{"compound": "IrPtAl2", "space_group": "Cmme", "method": "r2SCAN", "electrical resistivity at 300 K [μΩ cm]": 26.5}
{"compound": "triclinic CdF10HgIn2", "space_group": "P-1", "method": "r2SCAN", "CBM effective mass [m0]": 0.48}
{"compound": "MgZnSe2", "space_group": "R3m", "system": "-1.5% biaxial strain in the (0001) plane", "method": "HSE06", "theoretical energy gap [eV]": 2.79}
{"compound": "trigonal MoNbS3Se", "space_group": "P3m1", "method": "GFN1-xTB (tight binding)", "remark": "doubtful: it relaxed to a cell whose proportions differ from the given one's by over 8%", "N(E) within ~0.2 eV of E_F [states/eV per atom]": 0.788}
{"compound": "trigonal AgCl6MnSc", "space_group": "P312", "method": "HSE06", "ρ [g/cc]": 3.165, "mean nearest-neighbor separation [Å]": 2.537, "lattice parameter a [Å]": 6.464, "lattice constant c [Å]": 6.096, "Ag-site bond length averaged over the 6 nearest neighbours [Å]": 2.826}
{"compound": "γ-H2Mg", "space_group": "Pbcn", "system": "relaxed from Pca21", "observed": "H2Mg (rutile type, P42/mnm): formation enthalpy -74.5 kJ/mol (298 K)", "method": "PBEsol", "ΔH_f [eV atom⁻¹]": -0.21}
{"compound": "AlB2-type B2Zr", "observed": "formation enthalpy -326.6 kJ/mol (AlB2 type (C32))", "method": "rSCAN", "ΔH_f [eV atom⁻¹]": -1.08}
{"compound": "CsRb2InBr4", "space_group": "P2/m", "method": "r2SCAN", "CBM effective mass [m0]": 0.64}